DFT results

Task: estimate the MACE-MPA-0 (machine-learned potential) result for orthorhombic Al3BNP3 [Amm2, no. 38].
Answer: V/N 15.5 Å³ per atom

Task: estimate the PBE result for the (100) surface of LaCuAl3 [I4mm] (8.6 Å film).
Answer: calculated E_gap 0.00 eV

Task: estimate the r2SCAN result for trigonal Co2NiSi6 [P-3m1, no. 164].
Answer: D(E) averaged from about 0.4 eV below to about 0.4 eV above EF 0.221 states/eV per atom

Q: What does GFN1-xTB (tight binding) give for a tantalum dopant on a niobium site in a sheet of NbWS4 (1-in-6 replacement)?
A: The D(E) averaged from about 0.4 eV below to about 0.4 eV above EF is 0.541 states/eV per atom.